Simulation summary

AM05 gives LiAgSe (lithium silver selenide) (F-43m) an average volume per atom of 19.6 Å3/atom.

optB88-vdW gives Mo2W2Te3S3Se2 (Pm) a directional harmonic mean hole mass ⟨1/mh*⟩⁻¹ of 1.190 m₀.

HSE06 gives Tl2CdSiSe4 (I-42m) (in the MgTl2SiSe4 lattice) a theoretical minimum vertical band gap of 1.330 eV.

PBEsol gives Mg2ZnO3 (magnesium zinc oxide) (Immm) ([010], [100] shear strain component = +1.2%) a lowest optical phonon frequency at Γ (imaginary shown as negative) of 159.1 cm-1, a directionally averaged lattice thermal conductivity κL at 300 K of 16.32 W/mK and an average lattice thermal conductivity of the isotopically pure crystal at 300 K of 16.72 W/mK.

MACE-MPA-0 (machine-learned potential) gives intermetallic MgYIr2Ga2 (P-3m1) (+1% (0001) biaxial strain) (remark: without LO-TO splitting) an ω_max(Γ) of 265 cm-1.

PBEsol gives CsK3AuCl3 (Pm-3m) a ΔH_mix relative to K4AuCl3 (Pm-3m) and Cs4AuCl3 (Pm-3m) of 25.27 meV atom⁻¹, a Poisson's ratio (Voigt–Reuss–Hill average) of 0.290, an isotropic aggregate VP of 2.807 km s⁻¹, a polycrystalline transverse sound velocity of 1.526 km s⁻¹ and a θD from the mean sound velocity of 154.5 K.

r2SCAN gives intermetallic Pd6In3HfGa2 (Cmmm) an average distance from Ga to its 8 nearest neighbors of 2.671 Å.

MACE-MPA-0 (machine-learned potential) gives intermetallic ScZrIn (I4mm) (remark: doubtful: it relaxed to a cell whose proportions differ from the given one's by over 8%) a lowest optical phonon frequency at Γ (imaginary shown as negative) of 103.3 cm-1.